amorphous HfO2 surface with an OH density of 6.7 nm⁻², HfI4 adsorbed on a full inhibitor layer of (dimethylamino)trimethylsilane (bound by SiMe3(NMe2) + H* → SiC3H9* + C2H7N; 2.5 per nm²), less one molecule per cell,, surface cell area 1.19 nm² by transition-state theory on r2SCAN+rVV10 (remark: not checked against measurements; it binds more strongly between the inhibitors; one patch of a glass that a learned potential made; with estimated vibrations) -> log10 A (s⁻¹), molecular desorption, 250 °C 18.5, log10[k_des,mol (s⁻¹)] at 150 °C 1.5, log10[k_des,mol (s⁻¹)] at 250 °C 4.8, log10[k_des,mol (s⁻¹)] at 350 °C 7.0
pristine (100) surface of TiN, H2 adsorbed on a full inhibitor layer of methanesulfonic acid (bound by MeSO3H → CH3SO3* + ½ H2; 5.6 per nm²), surface cell area 1.78 nm² by transition-state theory on r2SCAN+rVV10 (remark: this method missed its lab check on layers' densities and losses) -> log10 A (s⁻¹), molecular desorption, 250 °C 12.5, log10[k_des,mol (s⁻¹)] at 250 °C 12.9, log10[k_des,mol (s⁻¹)] at 350 °C 12.8, log10[k_des,mol (s⁻¹)] at 450 °C 12.8
Si(100) (2×1) reconstructed surface with every dimer atom capped by one H, H2 adsorbed on a full inhibitor layer of butylphosphonic acid (bound by BuPO3H2 + H* → PC4H10O3* + H2; 5.1 per nm²), surface cell area 1.18 nm² by transition-state theory on r2SCAN+rVV10 (remark: this method missed its lab check on layers' densities and losses) -> log10 A (s⁻¹), molecular desorption, 250 °C 12.0, log10[k_des,mol (s⁻¹)] at 150 °C 12.5, log10[k_des,mol (s⁻¹)] at 250 °C 12.4, log10[k_des,mol (s⁻¹)] at 350 °C 12.3, log10[k_des,mol (s⁻¹)] at 450 °C 12.3
clean Mo(110) surface, MoO2Cl2 adsorbed on a full inhibitor layer of 1-octanethiol (bound by OctSH → C8H17S* + ½ H2; 5.9 per nm²), surface cell area 1.54 nm² by transition-state theory on r2SCAN+rVV10 (remark: not checked against measurements; it binds more strongly between the inhibitors; the adsorbed precursor has a lower state, perhaps behind a barrier; with estimated vibrations) -> log10 A (s⁻¹), molecular desorption, 400 °C 16.4
NiSi(010) without adsorbates, in the Pnma convention that takes b as the shortest axis, MoO2Cl2 adsorbed on a full inhibitor layer of butanethiol (bound by BuSH → C4H9S* + H*; 4.4 per nm²), surface cell area 1.13 nm² by transition-state theory on r2SCAN+rVV10 (remark: not checked against measurements; the slab has a lower form; with estimated vibrations) -> log10 A (s⁻¹), molecular desorption, 400 °C 16.4
clean W(110) surface, H2 adsorbed on a full inhibitor layer of (dimethylamino)trimethylsilane (bound by SiMe3(NMe2) → SiC5H14N* + ½ H2; 2.0 per nm²), surface cell area 1.48 nm² by transition-state theory on r2SCAN+rVV10 (remark: this method missed its lab check on layers' densities and losses) -> log10 A (s⁻¹), molecular desorption, 250 °C 11.6, log10[k_des,mol (s⁻¹)] at 150 °C 12.2, log10[k_des,mol (s⁻¹)] at 250 °C 12.1, log10[k_des,mol (s⁻¹)] at 350 °C 12.0, log10[k_des,mol (s⁻¹)] at 450 °C 12.0
amorphous Al2O3 surface with an OH density of 7.2 nm⁻², HfCl4 adsorbed on a full inhibitor layer of bis(dimethylamino)dimethylsilane (bound by SiMe2(NMe2)2 + H* → SiC4H12N* + C2H7N; 1.8 per nm²), surface cell area 1.11 nm² by transition-state theory on r2SCAN+rVV10 (remark: not checked against measurements; one patch of a glass that a learned potential made; the slab has a lower form; with estimated vibrations) -> log10 A (s⁻¹), molecular desorption, 250 °C 17.0, log10[k_des,mol (s⁻¹)] at 150 °C 0.6, log10[k_des,mol (s⁻¹)] at 250 °C 3.8, log10[k_des,mol (s⁻¹)] at 350 °C 5.9
bare C54 TiSi2(001) surface, MoCl5 adsorbed on a full inhibitor layer of 3-hexyne (bound by hexyne → C6H9* + H*; 2.6 per nm²), surface cell area 1.57 nm² by transition-state theory on r2SCAN+rVV10 (remark: not checked against measurements; the adsorbed precursor has a lower state, perhaps behind a barrier; the slab has a lower form; with estimated vibrations) -> log10 A (s⁻¹), molecular desorption, 400 °C 19.4